| Crystal | Symmetry | Case | Theory | Result |
|---|---|---|---|---|
| rhombohedral MgHgO₂ | R-3m | ε_[0001] = +2.4%, uniaxial | PBEsol on HSE06 bands with spin–orbit coupling | electron mobility at 300 K (mean over directions) 116.8 cm²/(V s); electron mobility at 300 K (along the stress) 66.29 cm²/(V s); electron mobility at 300 K (across the stress, on average) 142.0 cm²/(V s) |
| tetragonal Ta₃VPd₄ | I4mm | - | PET-OMat-S (machine-learned potential) | shear modulus (Hill average) 48.38 GPa; Young's modulus (Hill average) 133.7 GPa; highest zone-centre vibration of the computed cell 215.3 cm⁻¹; energy of mixing from TaPd and VPd in the P4/nmm structure 12.36 meV/atom; Poisson's ratio (Hill average) 0.382; longitudinal speed of sound in a polycrystal 4.399 km/s |